Computed values

According to MACE-MPA-0 (machine-learned potential), RuNi$_{2}$Zn$_{3}$ [P4/mmm, tetragonal] has a modulus of rigidity (Hill average) of 43.95 GPa, a Young's modulus (Voigt–Reuss–Hill average) of 119.7 GPa, an elastic tensor component C$_{11}$ of 156.1 GPa, an elastic tensor component C$_{12}$ of 142.4 GPa, an elastic tensor component C$_{13}$ of 132.8 GPa and an elastic tensor component C$_{33}$ of 171.8 GPa.